clean Au(111) single-crystal surface, ordered monolayer of the phosphonic acid C8H19O3P (R-PO(OH)2 → RPO3H* + ½ H2, R = octyl), molecules packed at 3.43 per nm², 1 to a cell / BEEF-vdW on rev-vdW-DF2 geometries (remark: this kind of calculation missed its lab check; such changes were mostly too negative; without the herringbone reconstruction) / change in work function on coating: -0.60 eV
unsupported 8-cation-layer (110) slab cleaved from ferroelectric o-Hf0.5Zr0.5O2 (Pca21), polar along c, Hf and Zr ordered in alternate layers, after adsorption of 3 HCl on each face of the 37 Å² cell / one-shot HSE06 on r2SCAN+rVV10 orbitals and geometries (remark: not checked against measurements) / surface energy (mean of both faces, relative to the crystal and free HCl at 0 K): -0.2 J/m2 / energy relative to the bulk monoclinic (P21/c) phase and free HCl at 0 K: -3.1 meV per cation / energy of the crystal that it was cut from relative to the bulk monoclinic (P21/c) phase: 66.7 meV per cation / energy change from the bare film (per HCl taken up, negative if favorable): -1.406 eV
dissociation step Al(CH3CH(CH2)CH3)3Cl(ad) → Al(CH3CH(CH2)CH3)3(ad) + Cl(ad) on the Al/Ir-terminated IrAl(110) slab / RPBE//rev-vdW-DF2 (remark: this method puts whole depositions too far uphill; a bond is so stretched that an adsorbate may be little more than its pieces) / reaction energy (each species adsorbed separately): 0.07 eV
an SnS-type monolayer of GeS, at +4% biaxial strain, in a form with no polar shift, on the polar form's lattice / DFT-PBEsol (remark: not checked against measurements) / energy relative to the polar form: 203.35 meV per 4-atom cell
VI⁻ formation by electron attachment to gas-phase VI2 with loss of a neutral iodine atom / PBE0-D3(BJ)//ωB97X-D3(BJ) (remark: not checked against measurements; a ground state's spin is unsure) / thermochemical threshold energy at 0 K: 2.21 eV
monoclinic HfO2, B dopant on a Hf site (BHf), 1×10²⁰ cm⁻³ defects in the -1 charge state, B displaced on relaxation into an interstitial–vacancy-like pair, without phonon–carrier scattering / HSE06 (partly with r2SCAN force constants) + T-matrix and Boltzmann transport (remark: the same calculation in r2SCAN missed its lab check on dopants that give free carriers; the defect's scattering is probably a little low; the host's anharmonic force constants fit less well than usual) / mean phonon-defect scattering rate from the force-constant change alone (1.5 THz): 14 ns⁻¹ / mean phonon-defect scattering rate from the force-constant change alone (2 THz): 59 ns⁻¹ / mean phonon-defect scattering rate from the force-constant change alone (3 THz): 100 ns⁻¹ / mean phonon-defect scattering rate from the force-constant change alone (4 THz): 94 ns⁻¹ / mean phonon-defect scattering rate from the force-constant change alone (6 THz): 120 ns⁻¹ / mean phonon-defect scattering rate from the force-constant change alone (8 THz): 120 ns⁻¹
O2 interstitial in amorphous In-Zn oxide with a cation ratio of In:Zn = 5:1 / hybrid DFT (HSE06) (remark: a learned potential made the glass; not checked against measurements, and a related check on crystals missed) / standard deviation over sites beside voids of the transition level (0/-2): 0.19 eV / standard deviation over sites beside voids of the transition level (0/-1): 0.26 eV / standard deviation over sites beside voids of the transition level (-1/-2): 0.27 eV
gaseous Mo(NCMe)2, name: bis(acetonitrile)molybdenum / ωB97X-D3(BJ) / Hirshfeld charge on the Mo atom: -0.28 e / Hirshfeld charge on each acetonitrile ligand: 0.14 e / Hirshfeld spin population on the Mo atom: 3.58 / Hirshfeld spin population on each acetonitrile ligand: 0.21
cubic Ta (#229), stretched along [111] with all other stress components relaxed to a constant 2 GPa hydrostatic tension, stress and strain in excess of their hydrostatic values / DFT (r2SCAN) (remark: the structure may change to another form before the highest stress; past the first instability in r2SCAN) / volume change (at 35% tensile strain): 13.7 % / volume change (at 37.5% tensile strain): 14.8 % / volume change (at 40% tensile strain): 15.8 % / volume change (at 42.5% tensile strain): 16.2 %
OH-terminated amorphous SiO2 (4.1 OH nm⁻²), reaction O-[C3H9Si]* + AlMe2(OiPr) → O-AlMe(OiPr)* + [C3H9Si]Me (AlMe2(OiPr) = isopropoxodimethylaluminium) at a full inhibitor layer of (dimethylamino)trimethylsilane (bound by SiMe3(NMe2) + H* → SiC3H9* + C2H7N; 2.8 per nm²), 1.45 nm² supercell, gas pressure 10 Pa / transition-state theory on r2SCAN+rVV10 (remark: not checked against measurements; one patch of a glass that a learned potential made; the slab has a lower form; with estimated vibrations) / log10 of the prefactor of the reaction from the adsorbed state in s⁻¹ (250 °C): 9.0 / log10 of the rate constant of the reaction from the adsorbed state in s⁻¹ (250 °C): -6.4
gas-phase dissociative electron attachment e⁻ + EtOH → CH2CH2OH⁻ + H, parent molecule: ethanol / PBE0-D3(BJ)//ωB97X-D3(BJ) (remark: not checked against measurements) / thermochemical threshold energy at 0 K: 3.66 eV
elementary step Al(N(CH3)2)Br2* → Al(N(CH3)2)Br* + Br* over γ-TiAl(110) with Al termination / harmonic transition-state theory on optB88-vdW//rev-vdW-DF2 (remark: the same calculation in rev-vdW-DF2 missed its lab check on barriers) / log10 of the forward rate constant in s⁻¹ (200 °C): 11.0 / log10 of the forward rate constant in s⁻¹ (300 °C): 11.3 / log10 of the forward rate constant in s⁻¹ (400 °C): 11.5 / log10 of the backward rate constant in s⁻¹ (300 °C, per site at unit coverages): 11.7 / log10 of the reaction probability per collision from the gas (300 °C): 0.0
Bi-doped 4H-SiC (P6₃mc, 3.0×10²¹ cm⁻³, 6.25% of Si sites substituted), ordered array of neutral impurities on quasi-cubic (k) sites, 4 nearest-neighbor C, pure host's r2SCAN lattice, local symmetry 3m, spin-orbit coupling neglected / HSE06 on r2SCAN geometries (remark: not checked against measurements; another form is close in energy, and other methods may prefer it) / shift of the valence band edge on doping (aligned at the host's cores): -0.044 eV / spectral weight kept by the valence band edge: 86 % / share of the valence band edge on Bi: 6.6 %
the aqueous reaction CH3COOH + Si(NH2)3(NHSiH3) → Si(NH2)3(OC(O)(CH3)) + SiH3(NH2), undissociated molecules at 1 mol/L in pure water, no explicit solvent / LC-ωPBE-D3(BJ)/SMD//B3LYP-D4 (remark: checked against only a few measurements) / Gibbs energy of reaction at 25 °C: -24.1 kJ/mol
Si(100)-2×1 saturated with one OH and one H per dimer (OH groups aligned on one side of the row), band of the umbrella of CH3 bonded to N (3 modes per cell) at the reacting site after the step O-H* + Hf(NEtMe)4 → O-Hf(NEtMe)3* + HNEtMe, simulation cell of 1.2 nm² / rev-vdW-DF2 (remark: the product may have lower forms) / harmonic wavenumber (intensity-weighted mean): 1401 cm-1
S atom at a Σ9 [1-10] asymmetric tilt boundary with (111)/(-1-15) boundary planes in fcc Cu, Γ = 1/1.00 atoms/nm² / DFT (r2SCAN) (remark: only its sign was checked against measurements) / Rice-Wang change in the work of separation per solute atom (negative if embrittling) (solute left where the cleavage finds it): -1.50 eV / change in the work of separation per area (solute left where the cleavage finds it): -0.24 J/m²
isolated neutral Hg–Hg atom pair, lowest-energy state found, with respect to the isolated atoms / scalar-relativistic Hartree-Fock (remark: not checked against measurements) / interaction energy (0.45 Å apart): 8317.8 eV / interaction energy (0.5 Å apart): 5788.0 eV / interaction energy (0.6 Å apart): 3049.9 eV / interaction energy (0.7 Å apart): 1729.8 eV / interaction energy (0.8 Å apart): 1024.5 eV / interaction energy (0.9 Å apart): 629.3 eV
interstitial H at the coincidence interface of Al-terminated θ-CuAl2(001) with Ti(0001), one solute atom per 1.08 nm², matched at 3:15 surface cells, rotated by 15°, Ti strained by 0.1% and -3.6% / RPBE (remark: the same calculation in r2SCAN missed its lab check; an idealized interface, with no sites tried inside the Ti; the partner has distorted; the interface was relaxed in a higher electronic state; the conductor would break within itself first) / Rice-Wang change in the work of separation per solute atom (negative if embrittling) (solute on the Ti fracture surface): -0.59 eV
BuNH2 adsorbed on Ru(0001), with a quarter layer of O in hcp hollows (2×2), molecular adsorption, coverage 0.99 nm⁻² / r2SCAN+rVV10 / deformation energy of the surface: 0.07 eV / deformation energy of the adsorbate: 0.07 eV / interaction energy of the deformed adsorbate and surface: -2.11 eV / nonlocal dispersion term of the adsorption energy: -0.54 eV
a free-standing (111) film of 5 cation layers cut from polar orthorhombic (Pca21) ZrO2, polar axis c, with 5 H2O taken up on each face per 46 Å² cell / one-shot HSE06 on r2SCAN+rVV10 orbitals and geometries (remark: not checked against measurements; includes the effect of the field from its faces' net charge) / excess energy per surface area (mean of both faces, relative to the crystal and free H2O at 0 K): -0.282 J/m² / energy relative to the bulk monoclinic (P21/c) phase and free H2O at 0 K: -18.2 meV per cation
wurtzite-type AlN with calcium substituted on 8.33% and zirconium on 8.33% of the cation sites, σ = 0, monodomain, single SQS configuration, Al40Ca4Zr4N48 / DFT-PBEsol (remark: the same calculation in r2SCAN+rVV10 missed its lab check) / piezoelectric constant d33: 10.9 pm/V / piezoelectric constant d31: -4.4 pm/V / piezoelectric constant d15: -4.1 pm/V / piezoelectric constant d33,f of a clamped film (along c): 7.00 pm/V
O at the coincidence interface of Ir(111) with Al-terminated α-Al2O3(0001), one solute atom per 0.77 nm², matched at 3:1 surface cells, rotated by 30°, Al2O3 strained by -1.1% and -1.1% / RPBE (remark: not checked against measurements; an idealized interface, with no sites tried inside the Al2O3; the cell's two interfaces act on each other across the thin layer) / segregation energy from a substitutional site in bulk Ir (negative if bound) (most stable site): -1.69 eV
interface between Si4O5N2 and Si(001), Si dangling bond (backed by three Si, a centre of the Pb family) with added Cl near the interface, 0.9 Å from interface 1 on the Si side / HISS (remark: one site in one model; the site was built around H, so may be tight; a lower structure may be missing; not checked against measurements) / passivation reaction energy (negative if exothermic) exchanging atoms with Cl2 molecules (Fermi level at mid-gap of Si): -0.98 eV / passivation reaction energy (negative if exothermic) from HCl, releasing 1/2 H2 (Fermi level at mid-gap of Si): 0.04 eV
gas-phase oxidative addition MoCp2 + Si2H6 → Mo(SiH3)2Cp2 / ωB97M-V//ωB97X-D3(BJ) (remark: this method missed its lab check on transition metals' reaction enthalpies) / reaction enthalpy at 298 K: -175.4 kJ/mol / Gibbs energy of reaction at 100 °C and 1 bar: -101.8 kJ/mol / Gibbs energy of reaction at 200 °C and 1 bar: -82.6 kJ/mol / Gibbs energy of reaction at 300 °C and 1 bar: -63.5 kJ/mol / Gibbs energy of reaction at 400 °C and 1 bar: -44.7 kJ/mol